Calculated properties

compound, symmetry, system, functional, remark, result
(101) surface of α-cristobalite (SiO2) with 4.9 F nm⁻², -, "recoil ejection of O from the surface, PKA: O with 2 O–Si bonds to the surface, depth from topmost atom: 1.42 Å, E_PKA = 11.92 eV, direction: outward normal, cell: 1.63 nm², temperature: 0 K, one trajectory", r²SCAN molecular dynamics, -, restoring force on O at 92.49 fs 0.08 eV/Å; restoring force on O at 128.42 fs 0.00 eV/Å
antipolar Pbca Hf0.5Zr0.5O2 co-doped with 6.25% Ga on the cation sublattice and 3.12% F on the anion sublattice, -, "stress-free, Hf15Zr15Ga2O62F2 SQS supercell, one configuration", HSE06 on r²SCAN+rVV10 geometries, not checked against measurements, energy relative to the polar o-phase (Pca2_1) 6.8 meV per formula unit
gaseous MoF5(SMe)⁻, -, "doublet, anion of: pentafluoro(methanethiolato)molybdenum", ωB97X-D3(BJ), -, zero-point energy E_ZP 1.363 eV
Si, -, "Ge_Si–Si_i center, charge +1, spin 1/2, about Cs symmetry, nucleus: Si with 4 Si at 2.35 to 2.37 Å, 4.48 Å from the atom with the most spin, mean of 2 alike", r²SCAN on HSE06 geometries, this charge is never the stable one, atomic spin population (Voronoi partitioning) 0.026 electrons
the gas-phase dissociation IrCl(CO)3 → Ir(CO)3 + Cl, -, -, CCSD(T)//ωB97X-D3(BJ), not checked against measurements, bond dissociation energy D_0 4.01 eV
unsupported 6-cation-layer (100) slab cleaved from ferroelectric o-ZrO2 (Pca21), -, "polar axis c, 1×2 cell, bare, doped with 2 Y for Zr and 1 O vacancy per 51 Å² cell, dopants in the middle layers", one-shot HSE06 on r²SCAN+rVV10 orbitals and geometries, not checked against measurements; the doped film is only metastable, "E_sol vs. Y2O3 (bixbyite, consumed) and ZrO2 (monoclinic, released) 0.611 eV per Y"
a-InGaZnO4, -, "Zn atom (neighbours O at 1.86, 1.90 and 2.05 Å; nearest metal In at 2.95 Å; 1.92 Å from the defect) at an O vacancy (charge +1; the missing O was bonded to 1 In and 3 Zn; nearest metals Zn at 1.9 Å, Zn at 2.1 Å, In at 2.1 Å, Zn at 2.5 Å and Ga at 3.3 Å)", r²SCAN, a learned potential made the glass; it may ionize in a larger cell; this form is never the stable one in HSE06, s contribution to the local spin moment in the PAW sphere 0.034 electrons; on-site p spin magnetisation within the PAW radius 0.031 electrons; d-projected spin population within the atomic PAW sphere 0.006 electrons
gas-phase dissociative electron attachment e⁻ + HfCp2Me2 → HfCp2Me + CH3⁻, -, -, ωB97M-V//ωB97X-D3(BJ), not checked against measurements, thermodynamic threshold (T = 0 K) 2.90 eV
amorphous 3:1:2 indium-gallium-zinc oxide, -, "Zn atom (bonded to 4 O at 1.91 to 2.05 Å), melt-quench model no. 4, without defects", r²SCAN with semicore states, such values missed their lab check; a learned potential made the glass, C_Q(⁶⁷Zn) -18.5 MHz
AlSb, -, "point defect B_i, chemical potentials referenced to the elemental phases", rev-vdW-DF2 with HSE06 band edges, a lower state may be missing; the guest may have taken a host atom's site; not checked against measurements, energy of defect formation with the Fermi level at the gap centre 3.80 eV; most stable charge state with the Fermi level at midgap 1 e
a shorted capacitor of wurtzite AlN (0001) between Au(111) electrodes, -, "8 cation planes thick, fcc Au strained to fit the film, abrupt single-domain model", TASK on r²SCAN+rVV10 geometries, the same calculation in HSE06 missed its lab check; the electrode is strained by up to 6.6%, electron SBH at the interface on the tail side of the polarization vector 5.05 eV; electron SBH at the interface on the head side of the polarization vector 3.89 eV; φ_Bp at the interface where P points from the electrode into the film 0.93 eV; hole barrier height for polarization directed toward the interface 2.09 eV
Ta(CH3)(NH3)Cl2* dissociation to Ta(CH3)(NH2)Cl2* + H* over ε-TaN(10-11) with N termination, -, -, r²SCAN+rVV10//rev-vdW-DF2, the same calculation in rev-vdW-DF2 missed its lab check, E_a from the adsorbed reactant 0.76 eV
tetragonal Mo2N, I4_1/amd, "Ni diffusing by the vacancy mechanism, substitutional on the Mo site, paired with V_Mo", optB86b-vdW on r²SCAN geometries, "the same calculation in r2SCAN missed its lab check; the host's order may not be its lowest; the perfect host can distort, which makes this less sure; may not be converged with the cell's size; a lower path may be missing", diffusion activation energy at constant vacancy concentration 2.63 eV
bare Cu(111), -, "reaction Hf(NMe2)4 → C8H23HfN4* + H* (by C-H scission; Hf(NMe2)4 = tetrakis(dimethylamido)hafnium) at a full inhibitor layer of 2,2,6,6-tetramethyl-3,5-heptanedione (enol) (bound by Hthd → C11H19O2* + ½ H2; 1.3 per nm²), 1.48 nm² cell", optB88-vdW//r²SCAN+rVV10, "not checked against measurements; the inhibitors move aside, over an unknown barrier", energy of the transition state with respect to the separated reactants -0.18 eV; transition-state energy relative to the adsorbed state 1.11 eV; E(adsorbed products) − E(separated reactants) -0.40 eV
SiCl2 adsorbed on Mo(111), -, -, rev-vdW-DF2, "some starts fell apart, so it may be short-lived", "shortest Cl-Mo distance (adsorbate Cl, surface Mo) 2.52 Å; shortest Si-Mo distance (adsorbate Si, surface Mo) 2.44 Å; Cl–Si bond length in the adsorbate 2.30 Å"
W in place of one Si atom 5.6 Å below the Si-terminated ZrSi2(021) surface, -, "axes c < a < b, W relaxes off the site", rev-vdW-DF2, -, W z-coordinate relative to the top atoms of the clean slab (positive towards vacuum) -5.91 Å; off-center displacement of W 0.83 Å; d_min(W–Si) 2.66 Å; d_min(W–Zr) 2.74 Å; net charge on tungsten (Bader partitioning) -0.25 e; greatest distance moved by a host atom 0.44 Å